With HSE06, we obtain for an O vacancy with 2 N in place of 2 O beside it near the interface of amorphous Al2O3 on amorphous InGaZn4O7 (0.2 Å into the amorphous Al2O3 from interface 1) (remark: one site in one model; the glass itself may hold the carrier; includes a wider rearrangement of the stack; its depth differs with its charge; this method missed its lab check) a thermodynamic transition level ε(+4/+3) relative to the valence band maximum of amorphous InGaZn4O7 of 0.79 eV.

Calculations on nitrogen substituting for oxygen near the interface of amorphous HfO2 on amorphous InGaZn4O7 (6.5 Å into the amorphous InGaZn4O7 from interface 2, at a site bonded to 1 Ga + 1 In + 2 Zn) with HISS (remark: one site in one model; a metastable level in HSE06; the glass itself may hold the carrier; includes a wider rearrangement of the stack; not converged with the cell's size; an unsure charge correction; the same calculation in HSE06 missed its lab check) yield a thermodynamic transition level ε(+5/+4) relative to the valence band maximum of amorphous InGaZn4O7 of 3.08 eV.